rhombohedral ZnHg4Se2Te3 (R3m), (11-20) facet, 6.6 Å film by HISS (remark: doubtful: it includes the strain energy of another functional's geometry) => surface energy σ 0.17 J m⁻²
α-VLi7N4, v_Li (q = 0) (next to 4 Li, 4 N and 2 V), 48-atom cell, from the pure elements by GAM (remark: doubtful: it includes the strain energy of another functional's geometry) => formation energy 1.40 eV
rhombohedral Pb2AsI (R3m), H_i (q = 0), 28-atom cell, from the pure elements by PBEsol => formation energy 0.49 eV
Sn (P63/mmc), (0001) surface, 7.6 Å film, hydrogen-capped by PBEsol => theoretical minimum vertical band gap 0.297 eV [experiment: bulk Sn (α, Fd-3m): band gap = 0.0 eV (300 K)]